DFT results

- WMoSe4, sheet, +1% biaxial strain in its plane: r²SCAN conduction-band effective mass 0.39 mₑ
- Y₂Ni₂SiTe (R3m, #160): PBEsol formation energy -0.85 eV atom⁻¹
- In₅AlP₄As₂ (P3m1, #156), -2% biaxial strain in the (0001) plane: HSE06@PBE calculated minimum direct band gap 1.111 eV
- TaVO₅ (Cm, #8): PBEsol a-axis length 12.39 Å, b 3.737 Å, lattice constant c 3.898 Å, calculated density 5.737 g/cm^3, average nearest-neighbor distance 1.793 Å, lattice angle β of the conventional cell 90.80 °